First-principles data

compound	case	theory	remark	E_segr vs the solute in its ground-state site in bulk Rh (<0 = bound) [eV]
Cl diffusion in fcc Rh along the Σ3 (111) symmetric tilt grain boundary with tilt axis [1-10]	-	RPBE	the same calculation in r2SCAN missed its lab check	-0.09
Si diffusion along the coincidence interface of Rh(111) with Ta-terminated WC-type TaN(0001)	matched at 16:13 surface cells, rotated by 13.9°, TaN strained by 1.5% and 1.5%	RPBE	the same calculation in r2SCAN missed its lab check; an idealized interface; may depend on the cell's width; metastable, as the host can rebuild around the defect	-0.02
H diffusion along the coincidence interface of Rh(111) with two sheets of graphene	matched at 13:16 surface cells, rotated by 13.9°, graphene strained by -1.6% and -1.6%	rev-vdW-DF2	the same calculation in r2SCAN missed its lab check; an idealized interface	-0.76
S diffusion along the coincidence interface of Rh(111) with bcc Ta(110)	matched at 6:5 surface cells, rotated by 19.5°, Ta strained by -0.4% and -2.4%	r2SCAN	this method missed its lab check; an idealized interface; may depend on the cell's width; metastable, as the host can rebuild around the defect; the defect probably lies lower away from the interface	-0.98
diffusion of Ir along the Rh(111)–α-Al2O3(0001) coincidence boundary, Al2O3 being Al-terminated	matched at 3:1 surface cells, rotated by 30°, Al2O3 strained by -2.2% and -2.2%	r2SCAN	this method missed its lab check; an idealized interface; the cell's two interfaces act on each other across the thin layer	-0.05